{"compound": "SiC", "space_group": "P63mc", "system": "Ti on Si's site at the triple Shockley stacking fault (5,3) on (0001), 4H polytype, Zhdanov numbers counted towards the Si face, charge 0", "method": "r²SCAN (VASP)", "remark": "not checked against measurements", "stacking-fault segregation energy (site closest to the fault plane, bulk k-site reference, negative if favorable) [eV]": 0.085, "segregation energy E_seg from the bulk cubic (k) site to the most favourable site near the fault (negative for binding) [eV]": 0.008}
{"compound": "monoclinic Sn2Cu5S7", "space_group": "C2", "system": "r2SCAN-relaxed structure, b < c < a", "method": "HSE06 + Boltzmann transport with a constant mean free path", "remark": "not checked against measurements", "transverse Lorentz-force magnetoresistance Δρ/ρ (mean over three axes, B × MFP = 100 T nm) [%]": 1.4, "transverse Lorentz-force magnetoresistance Δρ/ρ (mean over three axes, B × MFP = 1000 T nm) [%]": 35, "orbital Δρ_∥/ρ_0 averaged over three axes at Bℓ = 100 T·nm [%]": 0.85, "orbital Δρ_∥/ρ_0 averaged over three axes at Bℓ = 1000 T·nm [%]": 20}
{"compound": "dried non-crystalline SiO2 featuring exposed, strained Si sites and free OH groups at an areal density of 1.4 nm⁻²", "system": "HfCl4 adsorbed on a full inhibitor layer of butanethiol (bound by BuSH → C4H9S* + H*; 0.7 per nm²), slab cell with a surface area of 1.45 nm²", "method": "transition-state theory on rev-vdW-DF2//r²SCAN+rVV10", "remark": "not checked against measurements; one patch of a glass that a learned potential made; the slab has a lower form; with estimated vibrations", "Arrhenius activation energy for molecular desorption (250 °C) [eV]": 0.81, "log10[k_des,mol (s⁻¹)] at 150 °C": 8.1, "log10[k_des,mol (s⁻¹)] at 250 °C": 9.9, "log10[k_des,mol (s⁻¹)] at 350 °C": 11.2}
{"compound": "O interstitial in low-density amorphous InGaZnO4 (5.53 g/cm³)", "system": "charge -1, with O bonded to Ga at 1.92 Å, Zn at 2.04 Å, Zn at 2.05 Å, In at 2.28 Å", "method": "r2SCAN", "remark": "a learned potential made the glass", "Bader charge of that O [e]": -1.22}
{"compound": "a free-standing (011) film of 8 cation layers cut from monoclinic (P21/c) HfO2", "system": "at -1.5% biaxial strain, bare", "method": "one-shot HSE06 on r²SCAN+rVV10 orbitals and geometries", "remark": "this method missed its lab check; the k-mesh can miss a band edge", "mean bulk-based ionization potential (IP) of the top and bottom surfaces [eV]": 7.99}
{"compound": "Si (silicon)", "system": "Se–O complex (Se(Si)–O(i)), charge +2, Cs symmetry, local vibrational mode: the highest of 2, an asymmetric Si-O-Si stretch", "method": "HSE06 at r²SCAN's lattice", "harmonic vibrational frequency (64-site supercell, single k-point) [cm-1]": 1148}
{"compound": "the reaction Ir(MeCp)(chd)* + O* → Ir(cyclo[C(CH2)CHCHCHCH])(chd)* + OH* on Ir(111) precovered with 7.4 O per nm²", "system": "1.61 nm² cell, chd: 1,3-cyclohexadiene", "method": "RPBE//rev-vdW-DF2", "remark": "the clean surface's cell may differ in width", "ΔE_TS relative to the clean surface (gas-phase reference for both) [eV]": 0.58}
{"compound": "surface reaction Ru(CH2CHCH2)* + O* ⟶ Ru(CH2CCH2)* + OH* on the Ru(0001) slab", "method": "rev-vdW-DF2", "d(C–H) at the transition state for the bond being cleaved [Å]": 1.40, "H–O distance in the transition state, forming bond [Å]": 1.26, "ν_imag of the transition state (magnitude, slab frozen) [cm-1]": 1479, "net charge on the adsorbate at the saddle point (Bader partitioning) [e]": -0.92, "zero-point vibrational energy correction to the forward reaction barrier [eV]": -0.22}